formula & space group & case & method & remark & result \\
\hline
β-Ga2O3 & C2/m & S on O's site next to S on O's site, in its lowest form at each charge & DFT-HSE06 & the pair may not be bound; not checked against measurements & defect relaxation volume for q = 0 22.0 Å^3; slope of the defect formation energy versus biaxial strain in the (001) plane (tensile positive) for charge state 0 -213 meV/%; slope of defect formation energy vs. axial tensile strain, uniaxial stress in the [100] direction, q = 0 0 meV/% \\
monoclinic ZrO₂ & - & Si-Ti pair (SiZr–TiZr), in its lowest form at each charge & DFT-HSE06 & not checked against measurements & defect relaxation volume for q = 0 -3.1 Å^3; slope of the defect formation energy versus biaxial strain in the (001) plane (tensile positive) for charge state 0 222 meV/%; slope of defect formation energy vs. axial tensile strain, uniaxial stress in the [100] direction, q = 0 52 meV/% \\
bixbyite In₂O₃ & - & Zn-H pair (Zn_In–Hᵢ), in its lowest form at each charge & DD-r²SCAN & not checked against measurements & defect relaxation volume for q = 0 -1.6 Å^3; minimum dE_f/dε over defect orientations for biaxial tensile strain in the (001) plane, charge state 0 -13 meV/%; maximum dE_f/dε over defect orientations for biaxial tensile strain in the (001) plane, charge state 0 75 meV/%; rate of change of the formation energy with uniaxial-stress tensile strain along [110], q = 0, lowest value over orientations -15 meV/%; highest slope of formation energy vs. tensile strain among defect orientations, uniaxial stress along [110], charge 0 39 meV/% \\
diamond (C) & - & Al-Al pair (AlC–AlC), in its lowest form at each charge & DFT-HSE06 & the pair may not be bound & relaxation volume in charge state -1 with the Fermi level at the valence band maximum 17.8 Å^3; relaxation volume for q = -1, EF at the CBM 16.9 Å^3; minimum dE_f/dε over defect orientations for biaxial tensile strain in the (001) plane, q = -1, EF at the VBM -976 meV/%; (dE_f/dε_∥)_max over orientations, (001) biaxial strain, tension positive, q = -1, EF = E_VBM -807 meV/%; minimum ∂E_form/∂ε over orientations, uniaxial tension along [110] with lateral relaxation, charge state -1, Fermi level at Ev -505 meV/%; upper limit over orientations of the formation energy vs. tensile strain slope, uniaxial stress along [110], charge -1, Fermi energy at the valence band edge -294 meV/% \\